Computed values

Within HSE06, P substitutional at the S site of freestanding single-layer 1T-SnS2 (remark: one charge is never the lowest in HSE06 (negative U); such values missed their lab check) is found to have an E(0/+) - E_VBM of 1.35 eV, an E_CBM - E(0/+) of 1.17 eV, a Fermi-level position of the +1/0 charge-state transition, with the vacuum level as zero of -6.09 eV, an E(-/0) - E_VBM of 1.33 eV, an E_CBM - E(-/0) of 1.19 eV and a Fermi-level position of the 0/-1 charge-state transition, with the vacuum level as zero of -6.11 eV.